First-principles data

With r²SCANh, we obtain for Sr2CoSi2O7 [P-421m] a calculated bandgap of 3.81 eV.

Calculations on β-AgVO3 [Cm] with r²SCAN+rVV10, without spin-orbit coupling, over all directions yield a CBM effective mass of 3.84 mₑ.